Simulation summary

When a near-interfacial V_O center in the SiO2 (amorphous)/β-Ga2O3(-201) stack (0.9 Å into the β-Ga2O3 from interface 2, at a site bonded to 3 Ga) is calculated with HSE06 (remark: one site in one model; a metastable level; not converged with the cell's size; this method missed its lab check; includes rebonding), the vertical level above valence band of β-Ga2O3 (charge +1 to +2) is 0.68 eV, the reorganization energy in the final charge state, q = +1 → +2 is 2.23 eV and the mass-weighted displacement ΔQ between charge states +2 and +1 is 14.5 amu^½ Å.